Calculated properties

* Ho5Mg24 (I-43m): r2SCAN meta-GGA wavelength (dip in reflectance) 510 nm, reflectance (dip in reflectance) 67 %
* MgCuAs2 (Fmmm): r2SCAN meta-GGA wavelength (dip in reflectance) 590 nm, reflectance (dip in reflectance) 33 %
* Ta3Nb3Rh2 (R32): r2SCAN meta-GGA wavelength (dip in reflectance) 600 nm, reflectance (dip in reflectance) 63 %
* Mg2Au4ZnGe (R-3m): r2SCAN meta-GGA wavelength (dip in reflectance) 740 nm, reflectance (dip in reflectance) 71 %
* Hf2Co (Pnma): r2SCAN meta-GGA wavelength (dip in reflectance) 560 nm, reflectance (dip in reflectance) 49 %
* TiFeNi2 (P4/mmm): r2SCAN meta-GGA wavelength (dip in reflectance) 420 nm, reflectance (dip in reflectance) 58 %
* Mg3Cu4Ge2 (P-62m): r2SCAN meta-GGA wavelength (dip in reflectance) 440 nm, reflectance (dip in reflectance) 51 %
* Pd5SbSe2 (I4/mmm): r2SCAN+rVV10 wavelength (dip in reflectance) 700 nm, reflectance (dip in reflectance) 52 %
* Ba2MgGa4Ge3 (P-4m2): r2SCAN meta-GGA wavelength (dip in reflectance) 520 nm, reflectance (dip in reflectance) 56 %
* BaMgSb2 (I4/mmm): r2SCAN+rVV10 wavelength (dip in reflectance) 630 nm, reflectance (dip in reflectance) 18 %
* Y5Ru4Rh (P4/mmm): r2SCAN meta-GGA wavelength (dip in reflectance) 440 nm, reflectance (dip in reflectance) 35 %
* La2YCBi (P4/mmm): r2SCAN+rVV10 wavelength (dip in reflectance) 560 nm, reflectance (dip in reflectance) 26 %